{"compound": "thermal ALD of HfSi on Si-terminated HfSi(210) (axes b < c < a) from Hf(CH3O)(MeCp)2(CH3), then SiCl4, then H2", "system": "doses: 10 Pa for 2 s then 100 Pa for 10 s then 100 Pa for 10 s, with 5 s purges", "method": "a mean-field microkinetic model on rev-vdW-DF2 (worse than guessing on published processes)", "remark": "this model missed its lab check; the model has no sink for the precursor's carbon, so any that stays limits growth; some by-products' volatility is assumed; no growth of HfSi, with solid HfC favoured; that may be false, as this functional puts deposition too far uphill", "net Hf growth per cycle (200 °C) [atoms/nm²]": 0.00, "net Si growth per cycle (200 °C) [atoms/nm²]": 0.032}